DFT results

AgCl3Co (space group Cmc21), two-dimensional (2D) nanosheet, 1 layer by rVV10 (remark: not the ground state) → magnetization M 0.60 Bohr magnetons per atom
BeCd2SeTe2(100) surface (space group I-4m2), 6.4 Å film by MS0 → calculated lowest direct band-gap energy E_dir 1.725 eV
L12 GaPu3(311) surface, 5.4 Å film by PBEsol (remark: not the ground state) → magnetization M 4.29 Bohr magnetons per atom
Al2Cu4Sr3 (space group C2/m), K_{Sr} center (15-fold site), 1 in 9 by PET-OMAD-S (machine-learned potential) → substitution energy 1.12 eV